the reaction 7/2 RhSi(s) + [RhCl(PF3)2]2(g) → 7/3 Rh2P(s) + 5/6 RhP2(s) + 1/2 SiCl4(g) + 3 SiF4(g)
functional: r2SCAN+rVV10//rev-vdW-DF2
remark: this method missed its lab check, putting depositions too far uphill
electronic reaction energy: -11.08 eV
reaction free energy with each gas at 1 bar (200 °C): -12.73 eV
reaction free energy with each gas at 1 bar (300 °C): -13.04 eV
reaction free energy with each gas at 1 bar (400 °C): -13.33 eV